Formula & Space group & Case & Theory & Remark & Formation energy E_f [eV] \\
\hline
Sr6AgIn & #12 & In_Sr⁰ (13-fold site), 32-atom cell, from the pure elements & optB88-vdW & doubtful: it includes the strain energy of another functional's geometry & 0.36 \\